Simulation summary

1. FeTi [Pm3̄m, no. 221]: PBEsol unit-cell parameter a 2.912 Å, calculated density 6.972 g cm⁻³, mean nearest-neighbor separation 2.522 Å [experiment: a = 2.978 Å (CsCl type, about 50 at% Fe), density = 6.5 g/cm³ (298 K, as-cast)]